DFT results

- IrCo3Ni (Imm2): PBEsol density of electronic states g(E) within roughly 0.4 eV on either side of the Fermi level 1.306 states/eV per atom, largest single-site spin moment (m_max) 1.663 μB
- Pt2Co3Ni2Al7 (P2/m), +1.5% shear strain between [010] and [100]: vdW-DF2 density of electronic states g(E) within roughly 0.4 eV on either side of the Fermi level 0.500 states/eV per atom, near-E_F spin polarization -10.96 %, largest single-site spin moment (m_max) 0.721 μB
- Mn₂Cr₃GaS₈ (#166): PBEsol (remark: not the ground state) density of electronic states g(E) within roughly 0.4 eV on either side of the Fermi level 0.236 states/eV per atom, near-E_F spin polarization 59.74 %, Voigt–Reuss–Hill shear modulus 32.95 GPa, Hill-averaged Young's modulus 88.28 GPa, C11 136.7 GPa, C12 67.71 GPa
- RhIn₂ (#225): BEEF-vdW density of electronic states g(E) within roughly 0.4 eV on either side of the Fermi level 0.530 states/eV per atom
- NbSnTeS₂Se (#8): HSE06 density of electronic states g(E) within roughly 0.4 eV on either side of the Fermi level 0.302 states/eV per atom
- TiMnPtZn (#119): PBEsol+SOC density of electronic states g(E) within roughly 0.4 eV on either side of the Fermi level 0.969 states/eV per atom, largest single-site spin moment (m_max) 2.624 μB, largest single-atom μ_orb (magnitude) 0.027 μB
- In₂Al₅As₆Bi (#160): PBEsol density of electronic states g(E) within roughly 0.4 eV on either side of the Fermi level 0.130 states/eV per atom
- Au₃Ni₅ (#119), non-spin-polarized: HSE06 density of electronic states g(E) within roughly 0.4 eV on either side of the Fermi level 0.782 states/eV per atom
- PtNiAl2 (P4/mmm), P4/mmm order with 67% unlike pairs: PBEsol density of electronic states g(E) within roughly 0.4 eV on either side of the Fermi level 0.422 states/eV per atom
- SrCa₂Cu₉ (#166), (0001) plane strained biaxially by -3%: EV93 density of electronic states g(E) within roughly 0.4 eV on either side of the Fermi level 0.448 states/eV per atom
- C₁₆H₈Br₈GaS₄Se₈ (#15): r2SCAN+D3(BJ)-ATM density of electronic states g(E) within roughly 0.4 eV on either side of the Fermi level 0.070 states/eV per atom
- GaBiSe₂ (#15): r2SCAN density of electronic states g(E) within roughly 0.4 eV on either side of the Fermi level 0.141 states/eV per atom
- In₂Al₆N₅As₃ (#156): HLE17 density of electronic states g(E) within roughly 0.4 eV on either side of the Fermi level 0.151 states/eV per atom
- TaNb₂Ni₂Al₇ (#8): LDA+SOC density of electronic states g(E) within roughly 0.4 eV on either side of the Fermi level 0.616 states/eV per atom
- MgSn₃C₄N₈ (#166), with the lattice vectors of MgZn₃C₄N₈: LDA density of electronic states g(E) within roughly 0.4 eV on either side of the Fermi level 0.084 states/eV per atom
- Ti₃TaMn₄ (#47): PBEsol density of electronic states g(E) within roughly 0.4 eV on either side of the Fermi level 1.054 states/eV per atom